DFT results

SnSrF6 (P312) by DFT-LDA -> calculated bandgap 5.50 eV
Pt3TeS2Se3 (Cm), -2% uniaxial strain along [010] by HSE12s -> calculated bandgap 0.24 eV
BiIrTi (F-43m) by DFT-LDA -> calculated bandgap 0.77 eV
InAl3AsBi3 (Amm2) by HSE -> calculated bandgap 0.00 eV
Ga4P3As (P-43m) by r²SCAN50 -> calculated bandgap 3.95 eV [lab value: GaP0.75As0.25 (alloy, F-43m): band gap = 2.12 eV (300 K, indirect, single-crystal epitaxial film, optical measurement)]
Pb3SnO6 (R3) by HSE -> calculated bandgap 2.27 eV
strontium hafnate (R-3c) by HSE -> calculated bandgap 5.81 eV [lab value: SrHfO3 (cubic perovskite, Pm-3m): band gap = 6.1 eV]
ordered K0.5Rb0.5GaTe2 (I422) by rSCAN -> calculated bandgap 1.09 eV
La2CuZnSi2 (Amm2) by r²SCAN -> calculated bandgap 0.00 eV
LaAuOS (Cmme) by HSE -> calculated bandgap 1.58 eV
ordered Ga0.625Al0.375Te0.125Se0.875 (P3m1), -2.25% biaxial strain in the (0001) plane by r²SCAN+D3(BJ) -> calculated bandgap 0.46 eV
GeN2 (Pa-3), on the lattice of SiN2 by DFT-LDA -> calculated bandgap 4.10 eV
V2HfN (P4/nmm), on the lattice of TiV2N by HSE -> calculated bandgap 0.00 eV
Li2InBS4 (I-4) by BLYP -> calculated bandgap 3.01 eV
ordered Sc0.5In0.5N (R3m) by DD-RSH-CAM -> calculated bandgap 2.32 eV
Li2Al2SeTe3 (C2) by MS2 -> calculated bandgap 2.77 eV
Cu2SiO3 (Cmc2_1), +1.6% biaxial strain in the (100) plane by optB88-vdW -> calculated bandgap 1.06 eV
Rb2TeS2 (Cmc2_1), +3% biaxial strain in the (001) plane by B3PW91 -> calculated bandgap 2.34 eV
strontium orthogermanate (Ama2) by PBE0 -> calculated bandgap 5.69 eV
LaTeCl (Pnma) by DD-r²SCANH -> calculated bandgap 1.92 eV
Gd3RbNa2S6 (C2/m) by B3PW91 -> calculated bandgap 3.31 eV
Nb2SO3 (Pm) by HSE06+D3(BJ) (remark: doubtful) -> calculated bandgap 0.51 eV
In2Al3N5 (R3m), at 15 GPa by HSE -> calculated bandgap 2.29 eV
MoCo2 (Cmcm), at 10 GPa by DFT-LDA -> calculated bandgap 0.00 eV